[DFT (PBEsol)] MnGe2 (I4/mmm, no. 139): magnetization M = 0.33 Bohr magnetons per atom